According to rev-vdW-DF2, N(CH3)2 adsorbed on Ni-terminated δ-Ni2Si(100) (axes b < a < c) (remark: this method missed its lab check) has an E_form (ref. CH4(g), NH3(g), H2(g)) of 0.96 eV.
At the r2SCAN ΔSCF on r2SCAN+rVV10 geometries level, a surface Ti atom (bonded to 3 O, and to 2 F and N of the adsorbate; 0.9 Å above the adsorbate-free surface's top heavy atom) beside reacted NF3 (split into F2N (on Ti) and F (on Ti)) on fully oxygen-covered TiN(111), with the O adatoms extending the N sublattice and a third of them carrying H (coverage 1.08 × 10¹⁴ cm⁻²) (remark: its lab check passed, but had no case like this; an idealized termination; its calibration, in a metal, may not carry over; other products may be lower) shows a Ti 2p3/2 core-electron binding energy (CEBE) from EF on a scale anchored to one measured line of 456.21 eV.
At the r2SCAN on r2SCAN+rVV10 geometries level, a C atom (in a molecule with no bond to the surface; bonded to 3 H and Si; one of 6 alike) of intact adsorbed SiMe3(NHSiMe3) on amorphous SiO2 with 4.1 OH per nm² (coverage 0.69 per nm²) (remark: one small patch, and a learned potential made the glass; the surface is metastable, as it has a lower form) shows a ground-state Bader charge of C of -0.79 e, a QTAIM charge of C in the presence of the core hole, including the hole's charge of -1.41 e, a ΔN_Bader of the adsorbate (core-hole state minus ground state, overestimates charge transfer) of 0.04 and a range (max − min) of C 1s shifts over like atoms in the initial-state approximation of 0.29 eV.
At the DD-r2SCAN level, the point defect B_i in monoclinic HfO2 (M_tot = 0 μ_B at q = +3, M_tot = 1 μ_B at q = +2, metastable state at q = +3) (remark: one charge is never the lowest (negative U); from an extrapolated curve; such values missed their lab check) shows a Franck–Condon shift dFC in charge state +2, from the geometry of charge state +3 of 1.80 eV and a Huang–Rhys factor in charge state +2, starting from the geometry of charge state +3 of 37.
According to r2SCAN meta-GGA, an unsupported nanowire of diameter 0.55 nm with its axis along [110], made of Mo2N in I41/amd (modeled as a periodic Mo8N4 cell of 12 atoms) (remark: partly reconstructed from the ideal cut; magnetic here, unlike the bulk, perhaps spuriously) has a mean relative bond-length change Δd/d0 on relaxing the ideal bulk-truncated structure of -1.5 % and a maximum transverse internuclear separation d_max in the wire of 4.8 Å.
According to HSE06 (partly with r2SCAN force constants) + T-matrix and Boltzmann transport, the point defect N_O in ZnInGaO4 in R3m (ordered structure, O site coordinated by 3 Ga and 1 Zn, -1 charge state, electron-phonon scattering neglected, defect concentration 1×10²⁰ cm⁻³, T = 300 K, RTA) (remark: the same calculation in r2SCAN missed its lab check on dopants that give free carriers; the defect's scattering is probably a little low; the real, disordered material conducts heat much less well) has a phonon frequency f_50 at 50% of the accumulated κph of 1.8 THz and a MFP below which phonons contribute 50% of the lattice thermal conductivity of 170 nm.
According to rev-vdW-DF2, surface decomposition of SiClF3* to SiF3* + Cl* on the Si termination of tetragonal-phase WSi2(112) (remark: not checked against measurements) has a reaction energy with each species adsorbed separately of -1.28 eV.
According to r2SCAN meta-GGA, an unsupported nanowire of diameter 0.58 nm with its axis along [100], made of TiSi2 in Fddd (a < b < c setting, 9 atoms per wire unit cell, composition Ti3Si6) (remark: partly reconstructed from the ideal cut; magnetic here, unlike the bulk, perhaps spuriously; a lower magnetic state may have been missed) has a broadened density of states at the Fermi level (EF in the band gap) of 0.0043 states/(eV atom).
According to LC-ωPBE-D3(BJ)/SMD//B3LYP-D4, hydrolytic cleavage of the silicon–carbon bond in Si(OH)3-CH2SiH3 (a molecular model for SiC or SiCO) by liquid water (3 additional explicit water molecules, pure water, associative mechanism) (remark: this method missed its lab check) has a free energy of the pre-reaction complex with respect to the isolated reactants at 25 °C of 14.8 kJ mol⁻¹, a ΔG(INT) vs. separated reactants (adduct, 25 °C) of 110.8 kJ mol⁻¹, a Gibbs free energy change from the separate reactants to transition state 2 (Si–C bond rupture with 2 H transfers) at 25 °C of 193.3 kJ mol⁻¹ and a product-complex free energy at 25 °C, referenced to the free reactants of -62.7 kJ mol⁻¹.
According to transition-state theory with Eckart tunneling on PW6B95-D3(BJ)//ωB97X-D3(BJ), the gas-phase silylation YCl3 + Si2H6 → Y(SiH3)Cl2 + SiH3Cl (remark: not checked against measurements) has a base-10 logarithm of the limiting high-pressure rate constant k∞ in cm³ molecule⁻¹ s⁻¹ at 100 °C of -27.9, a base-10 logarithm of the limiting high-pressure rate constant k∞ in cm³ molecule⁻¹ s⁻¹ at 200 °C of -24.4, a base-10 logarithm of the limiting high-pressure rate constant k∞ in cm³ molecule⁻¹ s⁻¹ at 300 °C of -22.5 and a base-10 logarithm of the limiting high-pressure rate constant k∞ in cm³ molecule⁻¹ s⁻¹ at 400 °C of -21.2.
At the r2SCAN on HSE06 geometries level, the point defect Ti_Zr in monoclinic ZrO2 (charge +1, spin 1/2, about C1 symmetry, nucleus: O with 1 Ti at 1.86 Å and 2 Zr at 2.19 to 2.24 Å, 2.61 Å from the atom with the most spin) (remark: a lower, rearranged state exists; in a test radical the isotropic part was over 25% off the all-electron value) shows an isotropic ¹⁷O HFCC of -17.9 MHz and a ¹⁷O anisotropic hfi parameter (A∥ − a)/2 of -16.2 MHz.
According to ωB97M-V without VV10//ωB97X-D3(BJ), gaseous BMe(OMe)2 (name: dimethoxy(methyl)borane) has a dipole moment μ of 1.42 D.
At the HSE06 (partly with r2SCAN force constants) + T-matrix and Boltzmann transport level, the point defect Ta_Ga in monoclinic Ga2O3 (q = +2 defects on Ga(oct) sites at 1E20/cm³, excl. free-carrier scattering) (remark: the same calculation in r2SCAN missed its lab check on dopants that give free carriers; the defect's scattering is probably a little low) shows an average rate of phonon scattering by defects at 1.5 THz of 8.2 ns⁻¹, an average rate of phonon scattering by defects at 2 THz of 70 ns⁻¹, an average rate of phonon scattering by defects at 3 THz of 180 ns⁻¹, an average rate of phonon scattering by defects at 4 THz of 100 ns⁻¹ and an average rate of phonon scattering by defects at 6 THz of 86 ns⁻¹.
At the r2SCAN meta-GGA level, an extra H atom in amorphous Ir45Ta55 (in one cell, at the highest saddle of the easiest endless path, with nearby atoms Ta 1.80, Ta 1.80, Ta 1.83 Å away, without zero-point energy) (remark: this method missed its lab check on diffusion barriers; for H in metallic glasses such barriers are mostly above the measured ones; a learned potential made the glass) shows an Ea for permeation from H2(g) per atom of 0.54 eV and a diffusivity activation energy (Ea) of 0.91 eV.
According to HSE06 hybrid DFT, the O-site Cl dopant in amorphous InGaZnO (In/Ga/Zn = 2/1/2) (O site, original bond lengths 1.98 Å (Zn), 2.08 Å (In), 2.09 Å (In), Fermi energy at the CBM, relative to ½Cl2 and ½O2) (remark: a learned potential made the glass; not checked against measurements; one site in one model) has a defect formation energy E^f[X^q] for q = +1 of 1.21 eV.
According to ωB97M-V/SMD//B3LYP-D4, the Ge–H oxidation reaction of GeH3-H with the HO2⁻ ion in aqueous solution (oxidation by a one-step mechanism, 1 mol dm⁻³ etchant, 3 explicit water molecules added) (remark: this method missed its lab check; probably too high, as this functional overestimates saddles with a long O-O bond) has an electronic energy of the transition state relative to the separated reactants (Ge-O forms, H-O forms, Ge-H breaks, O-O breaks and H transfer) of 105.8 kJ/mol.
According to DFT-LDA, polar Pca2₁ HfO2 with cation-site fractions of 3.12% Sc and 3.12% Nb (fully relaxed, one Hf30ScNbO64 special quasirandom structure (SQS), single-domain, x_1 along the long axis and x_3 along P, with P referenced to fluorite) (remark: not checked against measurements) has an elastic constant C11 of 427 GPa, an elastic constant C22 of 416 GPa, an elastic constant C33 of 400 GPa, an elastic constant C23 of 139 GPa, an elastic constant C13 of 133 GPa and an elastic constant C12 of 171 GPa.
At the LAK on r2SCAN geometries level, an O atom (bonded to 2 In and 1 Ga; 2.52 Å from the defect) at an O vacancy holding one H (charge +1; as H on metal; the missing O was bonded to 2 Ga and 1 Zn; nearest metals Ga at 1.8 Å, Zn at 1.9 Å, Ga at 2.6 Å, Ga at 2.7 Å and Ga at 3.7 Å) in a-In–Ga–Zn–O with cation ratio In:Ga:Zn = 2:1:1 (remark: such values missed their lab check; a learned potential made the glass) shows a ¹⁷O C_Q of 5.02 MHz.
At the r2SCAN on r2SCAN+rVV10 geometries level, reacted HBr (split into Br (on Ir) and H (on Ir)) on bare Ir(111) slab (coverage 0.98 × 10¹⁴ cm⁻²) (remark: other products may be lower) shows a work function after adsorption of 5.25 eV.
According to r2SCAN+rVV10, polar orthorhombic (Pca21) HfO2 with Ba on 3.12% of the cation sites and compensating vacancies on 1.56% of the O sites (polar-phase (111) in-plane lattice, ε∥ = -1%, this phase in its lowest-energy epitaxial orientation, single quasirandom Hf31BaO63 supercell) has an effective coordination number around Ba of 6.9, a mean bond length at Ba sites of 2.581 Å, an effective coordination number around Hf of 6.7, a mean bond length at Hf sites of 2.122 Å, an effective coordination number around O of 3.3 and a mean bond length at O sites of 2.122 Å.
According to ωB97M-V//r2SCAN+rVV10, BF3 adsorption on fluorinated rutile-phase TiO2(110) (5.2 F_t and 5.2 F_br per nm²) (undissociated, 0.87 molecules/nm²) (remark: not checked against measurements; depends on the slab's thickness; the surface is metastable, as it has a lower form) has an E_slab+ads − E_slab − E_ads,free of -0.31 eV.
According to B3LYP-D4/C-PCM, the intermediate in the aqueous cleavage of the Si-O bond of Si(OH)-O at a corner of the prism Si6O9, on the edge between its two triangles, whose other corners bear H (a cluster model of SiO2) by H3PO4 (3 further explicit waters, etchant at 1 mol/L, associative path; at this point: adduct) has a Si–O distance to the leaving group of 1.669 Å.
At the r2SCAN meta-GGA level, the point defect Ru_Ga in alpha-GaN (total magnetic moment 1 μB for q = +2 and 0 μB for q = +1) (remark: this method missed its lab check) shows a (+/2+) thermodynamic transition level above the valence band edge of 0.18 eV and a (+/2+) thermodynamic transition level below the conduction band edge of 2.18 eV.
At the HSE06+rVV10 on r2SCAN+rVV10 geometries level, one lithium atom on an unsupported, defect-free monolayer of 1H-WS2 (remark: not checked against measurements) shows a trans-sheet penetration energy barrier measured from the as-landed position of 4.49 eV.
According to rev-vdW-DF2, a 6-atom Ag cluster on monolayer WS2 (lowest form found, unreacted with the surface) (remark: the same calculation in r2SCAN+rVV10 missed its lab check) has a −E_form per atom of the adsorbed cluster, relative to isolated adatoms (positive = stable) of 1.13 eV, an excess energy per atom relative to the bulk metal of 1.06 eV, a mean adsorption energy per atom relative to free atoms (positive = exothermic) of 1.70 eV, a binding energy relative to separate adsorbed clusters of 4 and 2 atoms (positive if bound) of 1.93 eV and a binding energy relative to separate adsorbed clusters of 3 and 3 atoms (positive if bound) of 2.34 eV.
According to r2SCAN meta-GGA, Si-terminated (111) face of cubic fluorite-type CoSi2 with an isolated C adatom in each surface cell (surface termination: first layer 0.77 Å above second layer ((Co)), surface unit cell area 147 Å²) has an average Co-C bonding distance, added atoms to substrate atoms of 1.81 Å and an average Si-C bonding distance, added atoms to substrate atoms of 1.84 Å.
According to ωB97M-V//ωB97X-D3(BJ), gaseous InH3(PH3) (name: trihydrido(phosphine)indium) has an In(5p) character of the attached electron's orbital after anion fragmentation of 74 %, an In(5s) character of the attached electron's orbital after anion fragmentation of 13 %, a H(1s) character of the attached electron's orbital after anion fragmentation of 9 % and an excess-electron orbital RMS radius, dissociated anion of 2.2 Å.
According to DD-PBE0 on HSE06 geometries, the Si_Al-V_Al associate in alpha-Al2O3 in R-3c (charge +1, spin 3/2, about C3 symmetry, nucleus: Al with 6 O at 1.85 to 1.96 Å, 4.0 Å from the atom with the most spin, mean of 3 alike) (remark: the ground state is unsure; the isotropic part lacks core polarization) has an isotropic hyperfine parameter a for ²⁷Al of 1.62 MHz and a b(²⁷Al) = (A∥ − A_iso)/2 of 0.62 MHz.
According to r2SCAN meta-GGA, an O atom (bonded to 3 In and 1 Ga; to 2 In and 1 Ga without the defect; 3.63 Å from the defect) at interstitial H (charge +1; as a hydroxyl; nearest metals In at 2.5 Å, In at 2.7 Å, In at 2.7 Å, In at 2.9 Å and In at 3.0 Å) in amorphous oxide of In and Ga in the atomic ratio 3:1 (remark: such values missed their lab check; a learned potential made the glass; includes a lasting rearrangement of the glass) has a ¹⁷O C_Q of 4.18 MHz and a η (EFG) of 0.74.
At the RPA on r2SCAN's orbitals level, an extra K atom in organosilicate glass (SiCOH) with one methyl group to three Si (charge +1, mean over cells) (remark: not checked against measurements; the glass is a bond-switching model; from 1 of 3 cells) shows a change from r2SCAN in the barrier to migrate 10 Å from the lowest site of 0.01 eV.
According to HSE06 ΔSCF on r2SCAN+rVV10 geometries, a surface N atom (bonded to 2 H and Al, and to Hf of the adsorbate; donating an H bond to N; 0.1 Å above the adsorbate-free surface's top heavy atom) beside the adsorbed product of the step N-H* + Hf(NEtMe)4 → N-Hf(NEtMe)3* + HNEtMe on (10-10)-oriented AlN whose outermost Al atoms each carry one NH2 and whose outermost N atoms each carry one H (coverage 1.08 × 10¹⁴ cm⁻²) (remark: its lab check passed, but had no case like this; the product may have lower forms) has a N 1s binding energy (referenced to the vacuum level of the adsorbate-free surface, calibrated to one measured line) of 402.28 eV and a N 1s binding energy shift relative to the substrate peak of 1.34 eV.
At the RPBE on rescaled r2SCAN geometries level, an added oxygen atom in amorphous Mo2C (averaged over cells, excluding ZPE) (remark: not checked against measurements; for H in metallic glasses such barriers are mostly above the measured ones; a learned potential made the glass) shows an activation energy of permeability (per atom, from triplet-state O2 gas) of 0.37 eV and a diffusivity activation energy (Ea) of 2.31 eV.